First-principles data

Q: What does hybrid DFT (HSE06) give for scheelite-type YVO4(1 0 1) (slab thickness = 13.7 Å)?
A: The VBM depth below vacuum is 6.93 eV.